Calculated properties

- the reaction CH3CHCHC* → CH2CHCHC* + H* on Al/Ru-terminated RuAl(110): harmonic transition-state theory on optB88-vdW//rev-vdW-DF2 (remark: the same calculation in rev-vdW-DF2 missed its lab check on barriers) log10 of the forward rate constant in s⁻¹ (200 °C) 6.4, log10 of the forward rate constant in s⁻¹ (300 °C) 7.3, log10 of the forward rate constant in s⁻¹ (400 °C) 8.0, log10 of the backward rate constant in s⁻¹ (300 °C, per site at unit coverages) 6.7